Computed values

DFT (r2SCAN) predicts that CSi [No. 216] ([210] tensile deformation with full transverse and shear relaxation) has a minimum acoustic wave modulus ρv_min² (22.5% strain in tension) of 22.9 GPa.
DFT (r2SCAN) predicts that CdTe [No. 216] ([221] tensile deformation with full transverse and shear relaxation) has a minimum acoustic wave modulus ρv_min² (17.5% strain in tension) of 1.0 GPa.
DFT (r2SCAN) gives OZn [No. 186] (wurtzite phase, tensile loading in the [0001] direction under 8 GPa constant confining pressure, remaining stresses relaxed, stress and strain measured from the hydrostatically compressed state) a minimum acoustic wave modulus ρv_min² (22.5% strain in tension) of 6.4 GPa.
DFT (r2SCAN) gives VAl3 [I4/mmm] (D022 structure, in tension along [001], other stresses relaxed) (remark: run without spin, though a magnetic state lies lower at the highest stress) a minimum acoustic wave modulus ρv_min² (12.5% strain in tension) of 29.2 GPa and a minimum acoustic wave modulus ρv_min² (15% strain in tension) of 18.2 GPa.
DFT (r2SCAN) predicts that BeSe [No. 216] ((111)[1̄1̄2] shear loading, all other σij = 0) has an effective elastic constant of the slowest sound wave at shear strain γ = 28% of 6.6 GPa.